{"formula": "Mo((CH3)3CN)2Cl2 adsorbed on Mo(110)", "xc": "detailed balance with unit sticking on r²SCAN+rVV10//rev-vdW-DF2", "remark": "the same calculation in rev-vdW-DF2 missed its lab check on binding energies; some starts fell apart, so it may be short-lived", "log10 of the desorption rate constant in s⁻¹ (200 °C)": -45.2, "log10 of the desorption rate constant in s⁻¹ (300 °C)": -33.8, "log10 of the desorption rate constant in s⁻¹ (400 °C)": -25.9}
{"formula": "CH3CH2NHCH3 adsorbed on Ru(10-15)", "xc": "detailed balance with unit sticking on rev-vdW-DF2", "remark": "this method missed its lab check on binding energies", "log10 of the desorption rate constant in s⁻¹ (200 °C)": -0.9, "log10 of the desorption rate constant in s⁻¹ (300 °C)": 2.3, "log10 of the desorption rate constant in s⁻¹ (400 °C)": 4.4}
{"formula": "CH3CHCH2 adsorbed on Si-terminated C54-TiSi2(111)", "xc": "detailed balance with unit sticking on optB88-vdW//rev-vdW-DF2", "remark": "the same calculation in rev-vdW-DF2 missed its lab check on binding energies", "log10 of the desorption rate constant in s⁻¹ (200 °C)": 10.7, "log10 of the desorption rate constant in s⁻¹ (300 °C)": 12.0, "log10 of the desorption rate constant in s⁻¹ (400 °C)": 12.8}
{"formula": "(CH3)3CNH2 adsorbed on Si-terminated tetragonal MoSi2(112)", "xc": "detailed balance with unit sticking on RPBE//rev-vdW-DF2", "remark": "the same calculation in rev-vdW-DF2 missed its lab check on binding energies", "log10 of the desorption rate constant in s⁻¹ (200 °C)": 12.4, "log10 of the desorption rate constant in s⁻¹ (300 °C)": 13.2, "log10 of the desorption rate constant in s⁻¹ (400 °C)": 13.8}